Simulation summary

Compound  Space group  System  Functional  Cleavage energy [J/m²]
YCI  C2/m  atomically thin sheet, 2-layer-thick film  r2SCAN+D3(BJ)  0.27
CuSnO2  P4mm  atomically thin sheet, 2-layer-thick film  PBE+D3  0.49